First-principles data

| compound | space group | theory | remark | formation energy [eV per atom] |
|---|---|---|---|---|
| NbSiC2 | P3m1, #156 | MACE-MPA-0 (machine-learned potential) | - | 0.07 |
| TiTaVC3 | I4mm, #107 | PET-OMat-S (machine-learned potential) | - | -0.67 |
| LuHgSn | F-43m, #216 | PET-OMAD-S (machine-learned potential) | - | -0.38 |
| ZrNbC | R3m | optB88-vdW | doubtful: it includes the strain energy of another functional's geometry | -0.60 |